Compound	System	Functional	Remark	Result
gallium zinc oxide (amorphous, 1 Ga per 5 Zn)	H atom (neighbours Zn at 1.67 Å (which has 3 O), Zn at 1.74 Å (3 O); nearest O at 2.90 and 2.92 Å) at an O vacancy holding one H (charge 0; as H on metal; the missing O was bonded to 1 Ga and 2 Zn; nearest metals Zn at 1.8 Å, Zn at 2.1 Å, Zn at 2.7 Å, Ga at 2.7 Å and Zn at 2.8 Å)	r2SCAN	a learned potential made the glass; this form is never the stable one in HSE06	l = 0 component of the spin population in the atom's PAW augmentation sphere 0.002 electrons
amorphous InGaZnO₄ cooled from the melt at 270 K/ps	O atom (neighbours Ga at 1.89 Å (which has 3 O), In at 2.06 Å (4 O), In at 2.21 Å (6 O); 2.41 Å from the defect) at an O vacancy holding one H (charge 0; as H on metal; the missing O was bonded to 2 In and 1 Ga; nearest metals Ga at 1.9 Å, In at 2.3 Å, Zn at 2.7 Å, In at 2.7 Å and In at 3.6 Å)	r2SCAN	a learned potential made the glass; it may ionize in a larger cell; this form is never the stable one in HSE06	l = 0 component of the spin population in the atom's PAW augmentation sphere 0.008 electrons; p contribution to the atom's net spin in its projector augmented-wave (PAW) sphere 0.055 electrons
indium gallium oxide (amorphous, 1 In per 1 Ga)	O atom (neighbours Ga at 1.83 Å (which has 3 O), In at 2.10 Å (6 O), In at 2.45 Å (6 O); 2.99 Å from the defect) at an O vacancy (charge +1; the missing O was bonded to 1 In and 2 Ga; nearest metals Ga at 1.6 Å, In at 2.1 Å, Ga at 2.8 Å, In at 3.4 Å and Ga at 3.5 Å)	r2SCAN	a learned potential made the glass	l = 0 component of the spin population in the atom's PAW augmentation sphere 0.004 electrons; p contribution to the atom's net spin in its projector augmented-wave (PAW) sphere 0.079 electrons
amorphous In-Ga-Zn oxide (In:Ga:Zn = 10:1:1)	O atom (neighbours Zn at 1.92 Å (which has 4 O), Ga at 1.94 Å (4 O), In at 2.24 Å (4 O), In at 2.28 Å (5 O); 3.47 Å from the defect) at an O vacancy holding one H (charge 0; as H on metal; the missing O was bonded to 2 In and 1 Ga; nearest metals In at 2.1 Å, Ga at 2.2 Å, In at 2.4 Å, Zn at 3.8 Å and In at 3.9 Å)	HSE06 on r²SCAN geometries	a learned potential made the glass; it may ionize in a larger cell; this form is never the stable one in HSE06	l = 0 component of the spin population in the atom's PAW augmentation sphere 0.008 electrons; p contribution to the atom's net spin in its projector augmented-wave (PAW) sphere 0.064 electrons
amorphous oxide with a metal composition of In:Ga:Zn = 1:1:2	In atom (neighbours O at 2.12, 2.12, 2.31 and 2.32 Å; nearest metal Zn at 3.01 Å; 1.96 Å from the defect) with the most spin in its sphere at an O vacancy holding one H (charge 0; as H on metal; the missing O was bonded to 2 In and 2 Zn; nearest metals In at 2.0 Å, Zn at 2.1 Å, In at 2.2 Å, Zn at 2.2 Å and Zn at 3.5 Å)	r2SCAN	a learned potential made the glass; this form is never the stable one in HSE06	l = 0 component of the spin population in the atom's PAW augmentation sphere 0.181 electrons; p contribution to the atom's net spin in its projector augmented-wave (PAW) sphere 0.096 electrons; d-orbital spin population in the atom's PAW sphere -0.002 electrons
gallium zinc oxide (amorphous, 1 Ga per 2 Zn)	Ga atom (neighbours O at 1.85, 1.89, 2.04 and 2.12 Å; H at 1.68 Å; nearest metal Zn at 2.92 Å; 1.68 Å from the defect) at an O vacancy holding one H (charge 0; as H on metal; the missing O was bonded to 1 Ga and 3 Zn; nearest metals Ga at 2.0 Å, Zn at 2.0 Å, Zn at 2.5 Å, Zn at 2.5 Å and Zn at 2.8 Å)	LAK on r²SCAN geometries	a learned potential made the glass; this form is never the stable one in HSE06	l = 0 component of the spin population in the atom's PAW augmentation sphere 0.002 electrons; p contribution to the atom's net spin in its projector augmented-wave (PAW) sphere 0.004 electrons; d-orbital spin population in the atom's PAW sphere 0.001 electrons
amorphous oxide with a metal composition of In:Ga:Zn = 2:1:1	In atom (neighbours O at 2.11, 2.18, 2.20, 2.21, 2.25 and 2.64 Å; nearest metal Zn at 3.24 Å; 3.97 Å from the defect) at an O vacancy with one H 2.3 Å away (charge 0; as H on metal; the missing O was bonded to 4 In; the metals nearest to the vacant site are In at 1.9 Å, In at 2.3 Å, In at 2.6 Å, In at 2.8 Å and In at 3.5 Å)	LAK on r²SCAN geometries	a learned potential made the glass; this form is never the stable one in HSE06	l = 0 component of the spin population in the atom's PAW augmentation sphere 0.002 electrons; p contribution to the atom's net spin in its projector augmented-wave (PAW) sphere 0.000 electrons; d-orbital spin population in the atom's PAW sphere 0.000 electrons
amorphous oxide with a metal composition of In:Ga:Zn = 1:3:6	Zn atom (neighbours O at 2.00, 2.01 and 2.04 Å; H at 1.69 Å; nearest metal Zn at 2.85 Å; 1.69 Å from the defect) at an O vacancy holding one H (charge 0; as H on metal; the missing O was bonded to 1 Ga and 3 Zn; nearest metals Zn at 1.6 Å, Ga at 1.8 Å, Zn at 2.2 Å, Zn at 2.7 Å and Zn at 3.5 Å)	LAK on r²SCAN geometries	a learned potential made the glass; this form is never the stable one in HSE06	l = 0 component of the spin population in the atom's PAW augmentation sphere 0.004 electrons; p contribution to the atom's net spin in its projector augmented-wave (PAW) sphere 0.004 electrons; d-orbital spin population in the atom's PAW sphere 0.008 electrons
glassy Ga₂O₃	Ga atom (neighbours O at 1.90, 2.01, 2.01, 2.05 and 2.18 Å; H at 1.73 Å; nearest metal Ga at 2.96 Å; 1.73 Å from the defect) at an O vacancy with one H 3.4 Å away (charge 0; as H on metal; the missing O was bonded to 3 Ga; the metals nearest to the vacant site are Ga at 2.2 Å, Ga at 2.4 Å, Ga at 2.6 Å, Ga at 3.1 Å and Ga at 3.3 Å)	LAK on r²SCAN geometries	a learned potential made the glass; this form is never the stable one in HSE06	l = 0 component of the spin population in the atom's PAW augmentation sphere 0.002 electrons; p contribution to the atom's net spin in its projector augmented-wave (PAW) sphere 0.002 electrons; d-orbital spin population in the atom's PAW sphere 0.002 electrons
amorphous oxide with a metal composition of In:Ga:Zn = 1:4:1	Ga atom (neighbours O at 1.84, 1.86 and 1.87 Å; nearest metal Zn at 2.92 Å; 1.92 Å from the defect) with the most spin in its sphere at an O vacancy holding one H (charge 0; as H on metal; the missing O was bonded to 1 In and 2 Ga; nearest metals Ga at 1.7 Å, Ga at 1.9 Å, In at 2.4 Å, Ga at 3.4 Å and Zn at 3.5 Å)	r2SCAN	a learned potential made the glass; it may ionize in a larger cell; this form is never the stable one in HSE06	l = 0 component of the spin population in the atom's PAW augmentation sphere 0.150 electrons; p contribution to the atom's net spin in its projector augmented-wave (PAW) sphere 0.121 electrons; d-orbital spin population in the atom's PAW sphere 0.001 electrons
amorphous In-Ga oxide (In:Ga = 1:2)	H atom (neighbours In at 1.79 Å (which has 4 O), In at 2.27 Å (5 O); nearest O at 2.29 and 2.72 Å) at an O vacancy holding one H (charge 0; as H on metal; the missing O was bonded to 4 In; nearest metals In at 2.0 Å, In at 2.3 Å, In at 2.4 Å, Ga at 3.4 Å and Ga at 3.6 Å)	r2SCAN	a learned potential made the glass; it may ionize in a larger cell; this form is never the stable one in HSE06	l = 0 component of the spin population in the atom's PAW augmentation sphere 0.007 electrons
amorphous In-Zn oxide (In:Zn = 1:1)	In atom (neighbours O at 2.10, 2.17, 2.18 and 2.20 Å; H at 1.83 Å; nearest metal In at 3.25 Å; 1.83 Å from the defect) at an O vacancy holding one H (charge 0; as H on metal; the missing O was bonded to 3 In; nearest metals In at 2.0 Å, In at 2.3 Å, Zn at 2.8 Å, In at 2.8 Å and Zn at 3.2 Å)	r2SCAN	a learned potential made the glass; it may ionize in a larger cell; this form is never the stable one in HSE06	l = 0 component of the spin population in the atom's PAW augmentation sphere -0.002 electrons; p contribution to the atom's net spin in its projector augmented-wave (PAW) sphere 0.000 electrons; d-orbital spin population in the atom's PAW sphere 0.003 electrons